Calculated properties

* HfO2:In (6.25 cat%) in the monoclinic P21/c phase with compensating V_O on 1.56% of sites, zero external stress, random alloy modelled by one Hf30In2O63 SQS: r2SCAN (remark: not checked against measurements) shortest edge of the pseudocubic cell 5.127 Å, middle edge of the pseudocubic cell 5.180 Å, longest edge of the pseudocubic cell 5.305 Å
* Al(CH2CHCH2)(C2H5)2 adsorbed on the Al/Co-terminated CoAl(110) surface: detailed balance with unit sticking on r²SCAN+rVV10//rev-vdW-DF2 (remark: the same calculation in rev-vdW-DF2 missed its lab check on binding energies; a bond is so stretched that an adsorbate may be little more than its pieces; the slab's lower magnetic state isn't used) log10 of the desorption rate constant in s⁻¹ (200 °C) -14.1, log10 of the desorption rate constant in s⁻¹ (300 °C) -8.5, log10 of the desorption rate constant in s⁻¹ (400 °C) -4.5
* aqueous cleavage of the Si-Si bond of Si(BH3⁻)(SiH3)(OH)-SiH3 (a cluster model of silicon with boron) by F⁻, microsolvated by 3 additional H2O, c(etchant) = 1 mol/L, direct path without an adduct: LC-ωPBE-D3(BJ)/SMD//B3LYP-D4 (remark: this method missed its lab check; continuum solvation is poor at so high a charge) Gibbs energy of the reactant complex relative to the separated reactants (25 °C) 28.0 kJ/mol, Gibbs energy of the first transition state relative to the separated reactants (Si-F forms and Si-Si breaks, 25 °C) 104.4 kJ/mol, Gibbs energy of the intermediate relative to the separated reactants (with the bond broken and a new group on the center, 25 °C) 74.8 kJ/mol, Gibbs energy of the second transition state relative to the separated reactants (H transfer, 25 °C) 80.3 kJ/mol, Gibbs energy of the product complex relative to the separated reactants (25 °C) -24.5 kJ/mol
* amorphous 3:1:2 indium-gallium-zinc oxide, Ga atom (bonded to 4 O; 3.51 Å from the defect) at interstitial H (charge +1; as a hydroxyl; nearest metals Ga at 2.7 Å, In at 2.8 Å, In at 2.8 Å, In at 2.8 Å and Zn at 2.9 Å): LAK on r²SCAN geometries (remark: such values missed their lab check; a learned potential made the glass; includes a lasting rearrangement of the glass) quadrupole coupling C_Q of ⁷¹Ga 27.2 MHz
* baddeleyite-type HfO2, Hf-site Be (Be(Hf)), net magnetization 0 μB (q = 0), 1 μB (q = -1), metastable geometry for q = 0: HISS (remark: it has rearranged away from the named sites; the same atoms are lower as another defect; a lower electronic state was found; one charge is never the lowest (negative U); from an extrapolated curve; such barriers missed their lab check, and real ones can be far lower) classical capture barrier from the configuration-coordinate curves (electron capture at charge 0) 0.00 eV, Marcus capture barrier (electron capture at charge 0) 0.07 eV
* N on O's site in amorphous In-Ga-Zn oxide (In:Ga:Zn = 3:1:1), at an O site originally bonded to Ga at 1.83 Å, In at 2.07 Å, In at 2.20 Å: r2SCAN (remark: a learned potential made the glass; not checked against measurements, and a related check on crystals missed; a single hole may be bound too weakly; one site in one model) transition level below conduction band (+1/0) 0.52 eV, transition level above valence band (+1/0) 0.62 eV
* InGaZnO4 (amorphous, quench rate = 270 K/ps), O atom (neighbours Ga at 1.87 Å (which has 4 O), In at 2.15 Å (4 O), In at 2.15 Å (5 O); 2.56 Å from the defect) at an O vacancy holding two H (charge 0; as two H on metals; the missing O was bonded to 2 In, 1 Ga and 1 Zn; nearest metals Ga at 1.8 Å, In at 2.2 Å, In at 2.3 Å, Zn at 2.3 Å and In at 3.6 Å): r²SCAN ΔSCF (remark: not checked against measurements; a learned potential made the glass) core-level O 1s binding-energy shift (relative to its element's mean in the defect-free film) 0.47 eV
* aqueous [Cu(C3H4N2)2]⁺, linear, singlet, ligand bound by 2 ring N, protonated at ring N ×2; ligand, in any protonation state: imidazole: B3LYP-D4/C-PCM with no outer waters N-H bond length of the most positive H 1.019 Å, zero-point energy 385.9 kJ/mol, coordination number of Cu 2
* non-polar orthorhombic (Pbcn) HfO2 with uncompensated vacancies on 4.69% of the O sites, no external stress, supercell composition Hf32O61: r²SCAN+rVV10 mean Bader charge of Hf 2.62 e, mean Bader charge of O -1.37 e
* interstitial C at the coincidence interface of NiAl(110) with Ta-terminated WC-type TaN(0001), solute coverage 1 atom per 1.51 nm², 13:20 coincidence cell, 16.1° rotation, TaN strained 1.5% and -0.6%: r2SCAN (remark: not checked against measurements; an idealized interface, with no sites tried inside the TaN) segregation energy from an interstitial site in bulk NiAl (negative if bound) (most stable site) -3.01 eV
* gas-phase dissociation BF2(OH2)⁻ (in loosely held pieces) → BF(OH2)⁻ (as loosely held pieces) + F: ωB97M-V//ωB97X-D3(BJ) (remark: not checked against measurements) dissociation energy at 0 K 4.27 eV
* 11-cation-layer free-standing (11-20) slab of hexagonal wurtzite ZnO (P63mc), bare surfaces: r²SCAN+rVV10 (remark: not checked against measurements) polar displacement in the film's middle as a share of the bulk's (along the bulk's direction) 100 %, polar displacement of the cations relative to the anions in the film's middle (in-plane magnitude) 0.624 Å, polar displacement of the cations relative to the anions in the film's middle (out-of-plane magnitude) 0.000 Å
* gas-phase reaction Ru(dmbd)(CO)2 + Si(NH2)4 → RuH(NHSi(NH2)3)(dmbd)(CO)2, second reactant: a molecular model of an amino group; surface modeled: silicon nitride; dmbd: 2,3-dimethylbutadiene: ωB97X-D3(BJ) activation entropy at 298 K and 1 bar (from separated reactants, singlet path) -184.4 J/(mol K), zero-point contribution to the activation enthalpy (from separated reactants, singlet path) -7.6 kJ/mol
* amorphous WO3 with 4.1 OH/nm² (model of the native oxide on W), reaction Hf(OiPr)4 → Hf(OiPr)3* + OiPr* (Hf(OiPr)4 = tetraisopropoxohafnium), surface cell area 1.46 nm², p = 10 Pa: transition-state theory on rev-vdW-DF2//r²SCAN+rVV10 (remark: this method missed its lab check on sticking probabilities; one patch of a glass that a learned potential made; with estimated vibrations) log10 of the rate constant of the reaction from the adsorbed state in s⁻¹ (250 °C) 5.8
* AlMe2Cl adsorbed on Si(100)-(2×1), with one NH2 and one H on each dimer, and every NH2 on the same side of the row, molecular adsorption, coverage 0.85 nm⁻²: r²SCAN+rVV10 shortest bond from adsorbate Al to surface N 2.01 Å, shortest hydrogen bond (N-H···Cl, from the surface's H to the acceptor) 2.43 Å, largest change in Al-Cl bond length on adsorption 0.079 Å, largest change in Al-C bond length on adsorption 0.025 Å
* Ge(100)-(2×1):H with one H per dimer atom, PCl3 adsorbed, 1.28 nm² of surface per supercell: transition-state theory on optB88-vdW//r²SCAN+rVV10 (remark: not checked against measurements) log10 of the rate constant of molecular desorption in s⁻¹ (150 °C) 12.6
* gas-phase reaction e + InH2(NiPr2) → InH2 + NiPr2⁺ + 2e with rearrangement of the cation: r²SCAN-D4//ωB97X-D3(BJ) (remark: not checked against measurements) thermochemical threshold energy at 0 K 7.67 eV
* CH3N(a) → CH3(a) + N(a) on the Ru(0001) facet: RPBE//rev-vdW-DF2 (remark: not checked against measurements) reaction energy (each species adsorbed separately) -0.06 eV
* amorphous indium gallium oxide with an atomic In:Ga ratio of 1:2, Ga atom (neighbours O at 1.79, 1.86, 1.86 and 1.89 Å; nearest metal Ga at 3.10 Å; 3.91 Å from the defect) at an O vacancy (charge +1; the missing O was bonded to 3 Ga; nearest metals Ga at 1.6 Å, Ga at 1.9 Å, Ga at 2.2 Å, In at 3.2 Å and Ga at 3.7 Å): LAK on r²SCAN geometries (remark: a learned potential made the glass; this form is never the stable one in HSE06) net s spin on the atom (in its PAW sphere) 0.004 electrons, net p spin on the atom (in its PAW sphere) 0.004 electrons, net d spin on the atom (in its PAW sphere) 0.001 electrons
* Y3GaC (Pm-3m, No. 221), cell and coordinates from the r²SCAN meta-GGA: PBEsol + Boltzmann transport with a constant mean free path (remark: the same calculation in r2SCAN missed its lab check; its Fermi surface is small, so slight doping could change this greatly) apparent carrier density from the size of the mean Hall coefficient at 295 K 0.0727 ×10²² cm⁻³, Hall mobility at 295 K per nm of mean free path 3.42 cm²/(V s)
* amorphous 4:1:1 indium-gallium-zinc oxide, O atom (bonded to 2 In and 1 Ga; to 2 In and 2 Ga without the defect; 3.30 Å from the defect) at an O vacancy holding one H (charge +1; as H on metal; the missing O was bonded to 2 In and 1 Ga; nearest metals In at 2.0 Å, In at 2.2 Å, Ga at 2.9 Å, In at 3.3 Å and In at 3.9 Å): r2SCAN (remark: such values missed their lab check; a learned potential made the glass; includes a lasting rearrangement of the glass) quadrupole coupling C_Q of ¹⁷O 4.87 MHz, field-gradient asymmetry η 0.21
* the gas-phase reaction B(OiPr)3 + HF → BF(OiPr)2 + iPrOH: PBE0-D3(BJ) (remark: not checked against measurements) reaction enthalpy at 298 K -11.2 kJ/mol, reaction entropy at 298 K and 1 bar 57 J/(mol K)
* an O vacancy in a stack of amorphous Al2O3 between Mo(110) electrodes with 6.2 more O per nm², 3.7 Å from the electrode's outer plane at interface 1, in the amorphous Al2O3, at a site bonded to 3 Al, 8.9×10¹³ per cm²: r2SCAN (remark: one site in one model) shortest distance across the vacancy, Al-Al 2.75 Å
* uncovered (111) face of iridium, Cl atom (bonded to Si, and to Ir of the surface; Cl-Si 2.18 Å, Cl-surface Ir 2.49 Å) of intact adsorbed SiHCl3, adsorbed at an areal density of 0.98/nm²: r²SCAN+rVV10 (remark: partly dissociated, with a bond stretched by over 18%; at best metastable, as a reacted form is lower) height above the adsorbate-free surface's top heavy atom 2.5 Å